Computed values

At the ωB97M(2)//PBE0-D3(BJ) level, the gas-phase reaction SiH3(NHEt) → SiH3 + NHEt (remark: not checked against measurements) shows a bond dissociation enthalpy (BDE) at 298 K of 405.5 kJ mol⁻¹.

According to PBE0-D3(BJ), the gas-phase reaction RhCp(CO)(NCMe) → RhCp(NCMe) + CO (NCMe: acetonitrile) (remark: not checked against measurements) has a bond dissociation enthalpy (BDE) at 298 K of 222.6 kJ mol⁻¹ and a ΔS(298 K, 1 bar) for the reaction of 168 J/(mol K).

At the PBE0-D3(BJ) level, the gas-phase reaction Ge(NMe2)2(OiPr)2 → Ge(NMe2)2(OiPr) + OiPr (remark: not checked against measurements) shows a bond dissociation enthalpy (BDE) at 298 K of 366.8 kJ mol⁻¹ and a ΔS(298 K, 1 bar) for the reaction of 214 J/(mol K).

According to CCSD(T)//PBE0-D3(BJ), the gas-phase reaction W(CO)5(NCMe) → W(CO)4(NCMe) + CO (NCMe: acetonitrile) has a bond dissociation enthalpy (BDE) at 298 K of 169.5 kJ mol⁻¹.